Calculated properties

PET-OMat-S (machine-learned potential) run on KV2S2O (P4/mmm, tetragonal), biaxially strained by +0.8% in the (001) plane finished: volume per atom = 19.4 Å3/atom
HSE06+BSE run on C3H3BrO2 (Cmc21), at 2 GPa finished: median ħω of optical transitions = 7.798 eV
HISS+SOC run on RbZn2I5 (C2, monoclinic) finished: computed smallest valence-to-conduction band gap at the same k-point = 4.150 eV, directionally averaged hole effective mass (harmonic mean) = 0.869 m₀
HSE06+D3(BJ) run on TiSn3S5Te3 (P3m1, trigonal) finished: density of states within about 0.4 eV of the Fermi energy = 0.174 states/eV per atom
HSE run on LaNiAs2 (P4/nmm) finished: density of states within about 0.2 eV of the Fermi energy = 0.400 states/eV per atom
GGA-PBEsol run on ordered In0.75Ga0.125Al0.125N (P3m1, trigonal) finished: electron band mass = 0.05 m₀
DFT-LDA run on Mg4CuGa (I422, tetragonal) finished: computed band gap = 0.00 eV
rev-vdW-DF2 run on IBr3 (P-1, triclinic), at a pressure of 3 GPa finished: volume per atom = 29.4 Å3/atom
r²SCAN run on PbTe (P6_3/mmc, hexagonal) finished: computed band gap = 0.39 eV [lab value: PbTe (cubic): band gap 0.32 eV (300 K, direct)]
HSE run on Hf3NbC2N2 (R3m, rhombohedral) (remark: doubtful: it includes the strain energy of another functional's geometry) finished: E_f = -1.31 eV/atom
BEEF-vdW run on Cr2Pt2AgAu3 (Fmmm, orthorhombic) finished: E_f = 0.00 eV/atom
r2SCAN50 run on NaNCO (Pm) finished: computed smallest valence-to-conduction band gap at the same k-point = 9.067 eV, median ħω of optical transitions = 11.83 eV
MACE-MPA-0 (machine-learned potential) run on Zr3NbO8 (Pmm2, orthorhombic) finished: volume per atom = 11.5 Å3/atom
GGA-PBEsol run on ordered Zn0.875Hg0.125Se0.875Te0.125 (P3m1, trigonal), +1% uniaxial deformation along [0001] finished: volume per atom = 24.0 Å3/atom
v2-sregTM run on Ti4RuFe3 (I4/mmm), at 8 GPa (remark: doubtful: the average over energy may be far from the value at the Fermi level itself, and can even change the other way) finished: density of states within about 0.4 eV of the Fermi energy = 0.335 states/eV per atom
GGA-PBEsol run on ordered Zn0.5Cd0.25Hg0.25Se (I-42m, tetragonal) finished: E_f = -0.52 eV/atom
r²SCAN run on TiNbRh6Ga4 (Cmmm, orthorhombic) finished: computed band gap = 0.00 eV
AM05 run on L1₁-ordered PtCu, -0.5% uniaxial deformation along [11-20] finished: density of states within about 0.2 eV of the Fermi energy = 0.439 states/eV per atom, average Fermi velocity = 7.211 10⁵ m/s
OFR2 run on L12 TiPt3 (remark: doubtful) finished: density of states within about 0.2 eV of the Fermi energy = 0.407 states/eV per atom, average Fermi velocity = 2.565 10⁵ m/s
MS-B86bl run on Ca4Au4AlCd (Pmmm) (remark: doubtful: it includes the strain energy of another functional's geometry) finished: E_f = -0.68 eV/atom
PET-OMat-S (machine-learned potential) run on Au8Ag (I4/mmm, tetragonal) finished: volume per atom = 18.0 Å3/atom
HSE run on Ga3Al3P4As2 (P3m1, trigonal) finished: lattice constant a = 3.918 angstrom, c lattice constant = 19.19 angstrom, ρ = 3.671 g/cm^3, mean nearest-neighbour (NN) spacing = 2.381 angstrom
r2SCAN+D3(BJ) run on C16H11BrO (P2_1/c, monoclinic), at a pressure of 3 GPa (remark: doubtful: the cell isn't fully relaxed) finished: directionally averaged hole effective mass (harmonic mean) = 2.697 m₀
r2SCAN-L run on SrY2S3 (P-3m1, trigonal), P-3m1-ordered, unlike-pair fraction 17% (remark: doubtful: it includes the strain energy of another functional's geometry) finished: ΔE relative to the P-3m1 ordered structure (33% unlike pairs) = 7.790 meV per atom